Task: estimate the DFT-PBEsol result for In$_3$O$_2$Y$_6$ (No. 139).
Answer: bulk elastic modulus 72 GPa

Q: What does r2SCAN+D3(BJ) give for CO$_2$ (carbon dioxide) (No. 136)?
A: The bulk elastic modulus is 9 GPa.
As measured, CO2 (Pa-3) has a bulk modulus of 6.35 GPa (150 K, adiabatic).

Task: estimate the DFT-PBEsol result for Bi$_2$LaSi (No. 123) (on the lattice of LaGeBi2).
Answer: bulk elastic modulus 59 GPa

Q: What does DFT-r2SCAN give for MgNi2Ga (Fm-3m)?
A: The bulk elastic modulus is 138 GPa.

Q: What does MACE-MPA-0 (machine-learned potential) give for UGe3 (Pm-3m)?
A: The bulk elastic modulus is 119 GPa.

Task: estimate the PET-OMat-S (machine-learned potential) result for Ti3Fe2Pt (P4/mmm).
Answer: bulk elastic modulus 182 GPa

Task: estimate the MACE-MPA-0 (machine-learned potential) result for VSe (vanadium(II) selenide) (No. 63) (remark: doubtful).
Answer: bulk elastic modulus 79 GPa

Task: estimate the PET-MAD-S 1.6+D3(BJ) (machine-learned potential) result for Bi$_2$MgTe$_4$ (No. 166).
Answer: bulk elastic modulus 33 GPa

Task: estimate the MACE-MPA-0 (machine-learned potential) result for InO$_3$Sc (No. 148).
Answer: bulk elastic modulus 121 GPa

Task: estimate the DFT (LDA) result for SiSe$_2$ (silicon(IV) selenide) (No. 122).
Answer: bulk elastic modulus 27 GPa

Task: estimate the DFT-HSE06 result for WPt3 (R-3m).
Answer: bulk elastic modulus 287 GPa

Task: estimate the PET-OMAD-S (machine-learned potential) result for CuHg$_2$InSe$_4$ (No. 8).
Answer: bulk elastic modulus 52 GPa